Simulation summary

According to r²SCAN, Si_Al (site 3 of 3) in Ca2Pd3Al4Ge (space group P-4m2) (12.5% Si doping) has an electronic density of states near the Fermi level (within about 0.4 eV) of 0.416 states/eV per atom. At the PBEsol level, neutral V_Sc (site 2 of 3) in Sc5GaN6 (space group Pmmm) (48 atoms per supercell) (remark: doubtful: the moment doesn't fit the electron count, so bands are partly filled on this k-mesh) shows a theoretical largest gap near EF of 0.552 eV and a theoretical ε(lowest unoccupied) − ε(highest occupied) of 0.000 eV. At the HSEsol level, the (101) facet of CaNi4Sn2 (space group I4/mcm) (10.9 Å thick layer) shows an electronic density of states near the Fermi level (within about 0.2 eV) of 0.402 states/eV per atom. According to HISS, the (001) surface of RbSrCl3 (space group Pnma) (15.2 Å film) has a theoretical Eg (direct) of 6.649 eV. At the PET-OMAD-S (machine-learned potential) level, the (100) facet of Ga2STe2 (space group Imm2) (12.3 Å thick layer) shows a surface energy of 0.35 J/m². At the HSE06 level, Ba5Sr4Mg (space group P4/mmm) (remark: doubtful: it includes the strain energy of another functional's geometry) shows a formation enthalpy of -0.01 eV/atom. According to r²SCAN, neutral Cu_Ni (next to 3 Cu and 9 Ni) in Ni3Cu (space group C2/m) (36 atoms per supercell) has an electronic density of states near the Fermi level (within about 0.4 eV) of 0.967 states/eV per atom, a spin polarization around the Fermi energy of -67.55 %, a M_tot per cell of 16.34 Bohr magnetons and a largest atomic spin magnetic moment of 0.702 Bohr magnetons. According to HSE06, Pb_Sn in ordered Si0.5Ge0.375Sn0.125 (space group C2) (1 of 6 replaced) has a theoretical largest gap near EF of 0.365 eV and a theoretical ε(lowest unoccupied) − ε(highest occupied) of 0.365 eV. At the r²SCAN level, Ni substituting for Cu in Cu2Al3 (space group P-3m1) (1 in 12) shows a cell parameter a of 4.097 angstrom, a unit-cell edge length c of 4.971 angstrom, an average of the 11 shortest interatomic distances from the doping site of 2.571 angstrom and an atomic volume change ΔΩ/Ω0 of -0.574 %. At the r²SCAN level, the (010) facet of SrAu2AgGe (space group Imm2) (9.0 Å thick layer) shows a surface energy of 0.79 J/m². According to MGGAC, the (100) surface of InAl4Sb5 (space group I-4m2) (4.4 Å film) has a VBM depth below vacuum of 5.56 eV. According to PBEsol, Co4Zn (space group I4/m) (remark: without LO-TO splitting) has a highest phonon wavenumber at q = 0 (without LO–TO splitting) of 273 cm-1. According to PBEsol, the (110) facet of Y8Zn2In (space group C2/m) (14.4 Å thick layer) has a work function φ of 2.96 eV. At the r²SCAN level, F_O (next to 3 Ga and 1 Ni) in inverse spinel nickel gallium oxide (space group Imma) (1 of 16 replaced) (remark: not the ground state) shows a cell parameter a of 5.843 angstrom, a b-axis lattice constant of 5.954 angstrom, a unit-cell edge length c of 8.294 angstrom, an average of the 4 shortest interatomic distances from the doping site of 2.179 angstrom and an atomic volume change ΔΩ/Ω0 of 2.446 %. According to HSE06, Ga_Al (site 3 of 7) in Al7P2AsSb4 (space group R3m) (1 of 28 replaced) has a theoretical largest gap near EF of 1.038 eV and a theoretical ε(lowest unoccupied) − ε(highest occupied) of 1.038 eV. At the PBEsol level, the (100) surface of Fe4Co4Ni5 (space group I4/m) (13.4 Å film) shows a work function φ of 4.49 eV. According to r²SCAN, the (001) surface of Ca2Ni2Ga3 (space group C2/m) (12.3 Å film) has a nearest-neighbor distance averaged over all atoms of 2.521 angstrom, a height difference between the highest and lowest nuclei in the film of 10.95 angstrom and a minimum distance between any two atoms of 2.364 angstrom. According to B1WC, zinc-blende lithium bromide has a theoretical largest gap near EF of 6.122 eV and a theoretical ε(lowest unoccupied) − ε(highest occupied) of 6.122 eV. Experiment gives LiBr (rock salt, Fm-3m) a band gap of 7.6 eV (mostly low-temperature values). At the rVV10 level, Sb_Te (site 2 of 7) in ordered WS0.25Te1.75 (space group Cm) (1 of 14 replaced) shows an energy of substitution of 1.02 eV. According to LDA, S_P (site 2 of 3) in In4Al2P3As3 (space group Pmm2) (1 of 6 replaced) (remark: doubtful: it includes the strain energy of another functional's geometry) has an energy of substitution of 0.04 eV. At the r²SCAN level, the (110) facet of MgZn2O3 (space group C2221) (8.6 Å thick layer) shows a surface energy of 1.91 J/m². According to HSE06, Mg_Bi (5-fold site) in uranium dibismuthide (UBi2) (space group P4/nmm) (12.5% Mg doping) (remark: not the ground state) has an electronic density of states near the Fermi level (within about 0.4 eV) of 0.535 states/eV per atom, a spin polarization around the Fermi energy of 42.03 %, a M_tot per cell of 10.72 Bohr magnetons and a largest atomic spin magnetic moment of 2.615 Bohr magnetons. According to PBEsol, neutral V_Sb in ordered Ga0.5Al0.5P0.75Sb0.25 (space group P3m1) (32 atoms per supercell) (remark: doubtful: the moment doesn't fit the electron count, so bands are partly filled on this k-mesh) has a M_tot per cell of 0.806 Bohr magnetons and a largest atomic spin magnetic moment of 0.101 Bohr magnetons. According to HSE06, the (10-10) facet of MnNi3Ga2 (space group P-3m1) (10.5 Å thick layer) has a theoretical energy gap of 0.00 eV.